otherwise H-covered Si(110), reaction SiH3CH3(g) → SiH2CH3* + H* (dissociative adsorption) at two top atoms that surface each other across a trough (bare Si and bare Si), 1.25 nm² cell by HSE06-D3(BJ)//r²SCAN+rVV10 (remark: r2SCAN+rVV10 missed its lab check on barriers) -> activation barrier (from the adsorbed state) 0.06 eV, transition-state energy (relative to the separated reactants) -0.34 eV, reverse barrier 2.23 eV, overall barrier (largest rise from any state to a later one) 0.06 eV
AlMe3 adsorbed on a free monolayer of WS2, 0.72 intact molecules per nm² by RPBE-D3//r²SCAN+rVV10 (remark: not checked against measurements; counts from the monomer, though the vapour can be largely dimers) -> adsorption energy (negative if bound) -0.60 eV
a-InGaZnO4 (cooling rate 3 K/ps), Ga atom (bonded to 5 O and 1 H; to 5 O without the defect; 2.03 Å from the defect) at interstitial H (charge -1; as H on metal; nearest metals Zn at 1.8 Å, Zn at 2.0 Å, Ga at 2.0 Å, Ga at 2.8 Å and Zn at 3.1 Å) by DFT-r2SCAN (remark: such values missed their lab check; a learned potential made the glass; usually not the lowest form at this charge) -> quadrupole coupling C_Q of ⁷¹Ga 13.0 MHz, field-gradient asymmetry η 0.40
the reaction SiClN(CH3)2* → SiN(CH3)2* + Cl* on Si-terminated tetragonal MoSi2(112) by harmonic transition-state theory on RPBE//rev-vdW-DF2 -> log10 of the forward rate constant in s⁻¹ (200 °C) 8.4, log10 of the forward rate constant in s⁻¹ (300 °C) 9.2, log10 of the forward rate constant in s⁻¹ (400 °C) 9.7, log10 of the backward rate constant in s⁻¹ (300 °C, per site at unit coverages) 6.8
surface-bound CH3I on IrSi (011) in the b < a < c axis setting, Si-terminated by detailed balance with unit sticking on r²SCAN+rVV10//rev-vdW-DF2 (remark: the same calculation in rev-vdW-DF2 missed its lab check on binding energies) -> log10 of the desorption rate constant in s⁻¹ (200 °C) 8.1, log10 of the desorption rate constant in s⁻¹ (300 °C) 9.2, log10 of the desorption rate constant in s⁻¹ (400 °C) 10.0
HZO (HfZrO4) (space group Pc), substitutional Ga on the Hf site (Ga_Hf), polar orthorhombic phase, Hf and Zr in alternate (001) planes, charge +1, spin 1, about C1 symmetry, nucleus: O with 1 Ga at 2.01 Å, 1 Zr at 2.35 Å and 1 Hf at 2.47 Å, with the most spin by DFT-HSE06 (remark: a lower, rearranged state exists) -> principal ¹⁷O hyperfine value (smallest in size) 36.0 MHz, principal ¹⁷O hyperfine value (middle in size) 39.1 MHz, principal ¹⁷O hyperfine value (largest in size) -156 MHz, core-polarization part of the isotropic ¹⁷O hyperfine coupling 57.0 MHz
Rh2Si-terminated MnP-type RhSi(101) / 2.6 O atoms per nm² / Rh2Si-terminated MnP-type RhSi(101) junction, lower layer first, close-packed directions parallel, aligned electrodes by PBEsol + Landauer transport (remark: the same calculation in r2SCAN missed its lab check on sharp joins of pure metals; an idealized interface; may not be converged; sensitive to the cell, as the crystal has few channels; a lower structure may exist) -> specific resistance 11.9 fΩ m², mean electron reflection probability 68.3 %, Landauer conductance per area 0.05744 ×10¹⁵ S/m²
the gas-phase reaction InCl2(dmae) → InCl2 + dmae, dmae: 2-dimethylaminoethoxo by ωB97M-V//PBE0-D3(BJ) (remark: not checked against measurements) -> bond dissociation enthalpy at 298 K 391.3 kJ/mol, Gibbs energy of reaction at 298 K and 1 bar 330 kJ/mol, Gibbs energy of reaction at 500 K and 1 bar 287 kJ/mol, Gibbs energy of reaction at 700 K and 1 bar 244 kJ/mol